{"formula": "zero-bias junction of FE Hf0.5Zr0.5O2(001) (Pca2_1) with O-terminated RuO2(100) on both sides", "case": "8 cation planes thick, ordered alloy, rutile RuO2 strained to fit the film, abrupt single-domain model, polarization counted from cubic fluorite, with 1/2 N added for each outermost cation at its top interface", "xc": "LDA on r2SCAN+rVV10 geometries", "remark": "not checked against measurements; sensitive to spin; such voltages were far off in lab checks, mostly with the wrong sign", "built-in potential at zero displacement field (top minus bottom electron barrier) [V]": 0.60}
{"formula": "Rh(111)/Pca2_1-Hf0.5Zr0.5O2(111)/Rh(111) junction in short circuit", "case": "6 cation planes thick, ordered alloy, fcc Rh strained to fit the film, abrupt single-domain model, polarization counted from cubic fluorite, with 1/2 O added for each outermost cation at its top interface", "xc": "RPBE on r2SCAN+rVV10 geometries", "remark": "not checked against measurements; such voltages were far off in lab checks, mostly with the wrong sign", "built-in potential at zero displacement field (top minus bottom electron barrier) [V]": 0.45}